First-principles data

Q: What does r2SCAN+rVV10 give for a surface Hf atom (bonded to 3 O and 4 F, and to Cl of the adsorbate; 2.1 Å below the adsorbate-free surface's top heavy atom) beside intact adsorbed AlMe2Cl on monoclinic HfO$_{2}$(-111) fluorinated to 18.3 F atoms/nm² (coverage 0.76 per nm²) (remark: the surface is metastable, as it has a lower form; a bond of the surface opens)?
A: The shortest bond length Hf-O is 1.96 Å, the longest bond length Hf-O is 2.33 Å, the shortest bond length Hf-F is 2.05 Å, the longest bond length Hf-F is 2.41 Å and the bond length Hf-Cl (to the adsorbate) is 2.66 Å.